compound, space group, method, shear modulus [GPa], Young's modulus [GPa]
ZrBeTe, "P-3m1, trigonal", r²SCAN, 25, 63
Ti2HfO6, "Pbcn, orthorhombic", r²SCAN, 79, 205
YSb3Se6, "Pm, monoclinic", r²SCAN, 11, 27
potassium pentavanadate, "P-1, triclinic", r2SCAN+rVV10, 12, 32